First-principles data

Ca3PdGa3Sn2 (space group P-62m) by PBEsol -> density 5.603 g/cm³, mean distance to the nearest neighbour 2.836 Å, lattice constant a 7.205 Å, lattice constant c 4.438 Å, mean distance from the Ca site to its first shell of neighbours 2.931 Å
BeMn4Se3Te2 (space group Imm2) by r2SCAN (remark: not the ground state) -> density 4.531 g/cm³, mean distance to the nearest neighbour 2.548 Å, lattice constant a 4.140 Å, lattice constant b 4.199 Å, lattice constant c 30.40 Å, mean distance from the Mn site to its 4 nearest neighbours 2.623 Å
O3W (space group P6/mmm, No. 191) by r2SCAN (remark: doubtful: two programs disagree under PBEsol) -> density 8.997 g/cm³ [experiment: O3W (monoclinic, P21/c): density 7.2 g/cm³]
Mn2Pd4InPb (space group R-3m) by r2SCAN -> density 10.64 g/cm³, mean distance to the nearest neighbour 2.737 Å, lattice constant a 4.545 Å, lattice constant c 22.46 Å, mean distance from the Pb site to its 8 nearest neighbours 2.823 Å
AsBaCu (space group I4_1md, No. 109) by r2SCAN -> density 6.131 g/cm³, mean distance to the nearest neighbour 2.782 Å, lattice constant a 4.464 Å, lattice constant c 14.99 Å, mean distance from the Ba site to its 12 nearest neighbours 3.380 Å
TlZr5 (space group Amm2, No. 38) by r2SCAN -> density 7.875 g/cm³, mean distance to the nearest neighbour 3.135 Å, lattice constant a 5.242 Å, lattice constant b 3.231 Å, lattice constant c 16.45 Å, shortest distance from Tl to another atom 3.113 Å
ordered LaAgZn0.5Cd0.5 (space group P-3m1, No. 164) by r2SCAN -> density 7.570 g/cm³, mean distance to the nearest neighbour 2.971 Å, lattice constant a 4.847 Å, lattice constant c 14.47 Å, mean distance from the Ag site to its 3 nearest neighbours 2.799 Å
TiW (space group Cmmm) by r2SCAN -> density 11.98 g/cm³, mean distance to the nearest neighbour 2.741 Å